| crystal | functional | remark | result |
|---|---|---|---|
| single copper adatom on one pseudomorphic layer of Cu on W(110) | transition-state theory on r2SCAN+rVV10 | not checked against measurements; the added element's arrangement is assumed | rate per path of hopping in the easiest direction (25 °C) 1.7e+07 s⁻¹; rate per path of hopping in the easiest direction (100 °C) 1.8e+08 s⁻¹; rate per path of hopping in the easiest direction (250 °C) 2.7e+09 s⁻¹; rate per path of hopping in the easiest direction (400 °C) 1.2e+10 s⁻¹ |
| single copper adatom on one pseudomorphic layer of Cu on Ru(0001) | transition-state theory on RPBE with r2SCAN+rVV10's prefactor | not checked against measurements; the added element's arrangement is assumed; only a scale, as the barrier is under 3 kT | rate per path of hopping in the easiest direction (100 °C) 1.8e+11 s⁻¹; rate per path of hopping in the easiest direction (250 °C) 3.8e+11 s⁻¹; rate per path of hopping in the easiest direction (400 °C) 5.6e+11 s⁻¹ |
| single Cu adatom on the Cu_0.75Au_0.25 surface alloy on Cu(111) (alloyed in the top layer only) | transition-state theory on RPBE with r2SCAN+rVV10's prefactor | not checked against measurements; the added element's arrangement is assumed | rate per path of hopping in the easiest direction (25 °C) 5.4e+08 s⁻¹; rate per path of hopping in the easiest direction (100 °C) 2.8e+09 s⁻¹; rate per path of hopping in the easiest direction (250 °C) 1.8e+10 s⁻¹; rate per path of hopping in the easiest direction (400 °C) 5e+10 s⁻¹ |
| single Cu adatom on TiN(111), with a full layer of O in the places of the next N, and H on one O in three | transition-state theory on rev-vdW-DF2 with r2SCAN+rVV10's prefactor | the same calculation in r2SCAN+rVV10 missed its lab check on barriers; the adatom is only metastable, as it can react with the surface; an idealized termination | rate per path of hopping in the easiest direction (25 °C) 1.2e+11 s⁻¹; rate per path of hopping in the easiest direction (100 °C) 2.7e+11 s⁻¹ |
| a single Mo adatom on Ir(111) | transition-state theory on PBEsol with r2SCAN+rVV10's prefactor | the same calculation in r2SCAN+rVV10 missed its lab check on barriers | rate per path of hopping in the easiest direction (25 °C) 410 s⁻¹; rate per path of hopping in the easiest direction (100 °C) 41000 s⁻¹; rate per path of hopping in the easiest direction (250 °C) 7.8e+06 s⁻¹; rate per path of hopping in the easiest direction (400 °C) 1.4e+08 s⁻¹ |
| individual Bi atom on the (110) surface of Mo | transition-state theory on PBEsol with r2SCAN+rVV10's prefactor | the same calculation in r2SCAN+rVV10 missed its lab check on barriers | rate per path of hopping in the easiest direction (25 °C) 4700 s⁻¹; rate per path of hopping in the easiest direction (100 °C) 240000 s⁻¹; rate per path of hopping in the easiest direction (250 °C) 2.1e+07 s⁻¹; rate per path of hopping in the easiest direction (400 °C) 2.4e+08 s⁻¹ |
| single Rh adatom on the Rh_0.75Mo_0.25 surface alloy on Rh(111) (alloyed in the top layer only) | transition-state theory on RPBE with PBEsol's prefactor | not checked against measurements; the program warned about an electronic state; the added element's arrangement is assumed | rate per path of hopping in the easiest direction (25 °C) 0.0088 s⁻¹; rate per path of hopping in the easiest direction (100 °C) 7.0 s⁻¹; rate per path of hopping in the easiest direction (250 °C) 14000 s⁻¹; rate per path of hopping in the easiest direction (400 °C) 960000 s⁻¹ |
| single Ir_ad on Si(111) with all top-layer Si atoms singly Cl-terminated | transition-state theory on rev-vdW-DF2 with r2SCAN+rVV10's prefactor | the same calculation in r2SCAN+rVV10 missed its lab check on barriers; it lies within the top layers, so is no ordinary adatom; the saddle lies beneath the surface | rate per path of hopping in the easiest direction (25 °C) 5.5e+06 s⁻¹; rate per path of hopping in the easiest direction (100 °C) 7.3e+07 s⁻¹; rate per path of hopping in the easiest direction (250 °C) 1.4e+09 s⁻¹; rate per path of hopping in the easiest direction (400 °C) 7.2e+09 s⁻¹ |
| a single Ir adatom on Ta(110) under 1.5% of biaxial tension | transition-state theory on PBEsol with r2SCAN+rVV10's prefactor | not checked against measurements | rate per path of hopping in the easiest direction (25 °C) 0.012 s⁻¹; rate per path of hopping in the easiest direction (100 °C) 7.8 s⁻¹; rate per path of hopping in the easiest direction (250 °C) 12000 s⁻¹; rate per path of hopping in the easiest direction (400 °C) 740000 s⁻¹ |
| single Cu adatom on clean α-Al2O3(0001) | transition-state theory on r2SCAN+rVV10 | this method missed its lab check on barriers | rate per path of hopping in the easiest direction (25 °C) 1.3e+08 s⁻¹; rate per path of hopping in the easiest direction (100 °C) 9e+08 s⁻¹; rate per path of hopping in the easiest direction (250 °C) 8e+09 s⁻¹; rate per path of hopping in the easiest direction (400 °C) 2.7e+10 s⁻¹ |
| Co adatom on a pseudomorphic monolayer of Cu on Co(0001) | transition-state theory on RPBE | not checked against measurements; the added element's arrangement is assumed; only a scale, as the barrier is under 3 kT | rate per path of hopping in the easiest direction (25 °C) 5.7e+11 s⁻¹; rate per path of hopping in the easiest direction (100 °C) 7.2e+11 s⁻¹; rate per path of hopping in the easiest direction (250 °C) 9.4e+11 s⁻¹; rate per path of hopping in the easiest direction (400 °C) 1.1e+12 s⁻¹ |
| individual Ru atom on the (111) surface of Pt | transition-state theory on RPBE with r2SCAN+rVV10's prefactor | the same calculation in r2SCAN+rVV10 missed its lab check on barriers | rate per path of hopping in the easiest direction (25 °C) 2e+08 s⁻¹; rate per path of hopping in the easiest direction (100 °C) 1.4e+09 s⁻¹; rate per path of hopping in the easiest direction (250 °C) 1.2e+10 s⁻¹; rate per path of hopping in the easiest direction (400 °C) 4.1e+10 s⁻¹ |